Computed values

With r²SCAN+rVV10, we obtain for FeGa₂S₅ in Pnnm a ρ_calc of 3.91 g/cm³, a decomposition energy (negative if stable) of 140 meV per atom and an atomisation energy per atom of 3.88 eV/atom.
With r²SCAN, we obtain for Pd₃InSi₄ in C2/m a ρ_calc of 6.67 g/cm³, a decomposition energy (negative if stable) of 115 meV per atom, an atomisation energy per atom of 4.47 eV/atom and an electronic density of states at the Fermi level N(E_F) of 0.23 per eV per atom.
Calculations on LaSc2NbS6 in P21/m with r²SCAN+rVV10 yield a ρ_calc of 4.21 g/cm³, a decomposition energy (negative if stable) of 123 meV per atom, an atomisation energy per atom of 5.78 eV/atom and an electronic density of states at the Fermi level N(E_F) of 0.08 per eV per atom.
With r²SCAN+U, we obtain for CoCrMoO₄ in Imma a ρ_calc of 5.73 g/cm³ and a decomposition energy (negative if stable) of 18 meV per atom.
Calculations on TaMo2N3 in P-6m2 with r²SCAN yield a ρ_calc of 11.19 g/cm³, a decomposition energy (negative if stable) of 64 meV per atom, an atomisation energy per atom of 6.35 eV/atom and an electronic density of states at the Fermi level N(E_F) of 0.34 per eV per atom.
With r²SCAN, we obtain for Zr3Mn2Rh8Ga4Sn in P3m1 a ρ_calc of 9.61 g/cm³, a decomposition energy (negative if stable) of 60 meV per atom, an atomisation energy per atom of 5.28 eV/atom and an electronic density of states at the Fermi level N(E_F) of 0.56 per eV per atom.
With r²SCAN+rVV10, we obtain for Si₂O₃S in P2₁ a ρ_calc of 2.39 g/cm³, a decomposition energy (negative if stable) of 82 meV per atom and an atomisation energy per atom of 5.94 eV/atom.
Calculations on SrHfSnS₅ in P2₁ with r²SCAN yield a ρ_calc of 4.69 g/cm³, a decomposition energy (negative if stable) of 50 meV per atom, an atomisation energy per atom of 4.72 eV/atom and an electronic density of states at the Fermi level N(E_F) of 0.09 per eV per atom.
Calculations on Ba3Sr2LaTi6H6O12 in P-6m2 with r²SCAN yield a ρ_calc of 5.22 g/cm³, a decomposition energy (negative if stable) of 50 meV per atom, an atomisation energy per atom of 5.46 eV/atom and an electronic density of states at the Fermi level N(E_F) of 0.25 per eV per atom.
Calculations on Ti12W16C19 in R3m with r²SCAN yield a ρ_calc of 11.62 g/cm³, a decomposition energy (negative if stable) of 33 meV per atom, an atomisation energy per atom of 7.53 eV/atom and an electronic density of states at the Fermi level N(E_F) of 0.33 per eV per atom.
With r²SCAN, we obtain for HfFeAlH in C2/m a ρ_calc of 8.89 g/cm³, a decomposition energy (negative if stable) of 40 meV per atom, an atomisation energy per atom of 4.63 eV/atom and an electronic density of states at the Fermi level N(E_F) of 0.46 per eV per atom.
Calculations on SrSn₂O₅ in Cmmm with r²SCAN yield a ρ_calc of 6.34 g/cm³, a decomposition energy (negative if stable) of 133 meV per atom and an atomisation energy per atom of 4.93 eV/atom.